## bare NiSi(010), in the setting Pnma, whose b is the shortest axis, surface Si atom (bonded to 4 Ni and Si, and to N of the adsorbate; 0.2 Å above the adsorbate-free surface's top heavy atom) beside intact adsorbed HfCp(NMe2)3, coverage 0.44 per nm²
r2SCAN+rVV10 results
remark: the thin slab distorts; the surface is metastable, as it has a lower form
shortest Si-Ni bond distance: 2.34 Å
d_max(Si–Ni): 2.48 Å
silicon–silicon bond length: 2.51 Å
substrate–adsorbate bond distance d(Si–N): 1.92 Å